[r2SCAN] La₂RhCuZn₄ [Amm2, no. 38]: absorption cross section per unit volume of a small sphere in water from 400 to 700 nm = 16 μm²/μm³, absorption cross section per unit volume of a small sphere in water from 700 to 1350 nm = 5.6 μm²/μm³
[r2SCAN] Er₃O₂F₅ [Pnma, no. 62]: B/G = 2.15, speed of sound (longitudinal) = 4.83 km/s, transverse speed of sound = 2.59 km/s, average sound velocity = 2.89 km/s, Debye characteristic temperature = 372 K, minimum phonon thermal conductivity = 1.0 W/m·K
[r2SCAN] CrPd9Bi2 [P4/mmm]: occupation n_3d per Cr atom = 4.8, centre of gravity of the occupied Cr 3d states with respect to the Fermi energy = -1.54 eV, occupation n_4d per Pd atom = 9.4, centre of gravity of the occupied Pd 4d states with respect to the Fermi energy = -2.70 eV, occupation n_6s per Bi atom = 1.7, centre of gravity of the occupied Bi 6s states with respect to the Fermi energy = -11.29 eV
[r2SCAN] narsarsukite (Na₂TiSi₄O₁₁): occupation n_3d per Ti atom = 1.9, band center ε_3d − E_VBM of occupied Ti states = -3.13 eV, occupation n_3p per Si atom = 0.9, band center ε_3p − E_VBM of occupied Si states = -5.50 eV, occupation n_2p per O atom = 5.1, band center ε_2p − E_VBM of occupied O states = -3.38 eV
[r2SCAN] Ce₂CrIrP₂O₂ [P4̄m2, no. 115]: NN Ce–O separation = 2.33 Å, NN Cr–P separation = 2.37 Å, NN Ir–P separation = 2.37 Å
[HSE06] Rb₂YF₅ [Pnma, no. 62]: theoretical Eg^dir = 8.96 eV, theoretical band-gap energy (incl. SOC) = 8.90 eV
[r²SCAN shifted to the HSE06 gap] BaCaPuO₆ [P3̄1c, no. 163]: ordinary refractive index at 589 nm = 2.18, index of refraction along c at a wavelength of 589 nm = 2.10
[r²SCAN+rVV10] Ba₅Hf₄S₁₃ [I4/mmm, no. 139]: B/G = 1.84, speed of sound (longitudinal) = 4.89 km/s, transverse speed of sound = 2.75 km/s, average sound velocity = 3.06 km/s, Debye characteristic temperature = 309 K, minimum phonon thermal conductivity = 0.67 W/m·K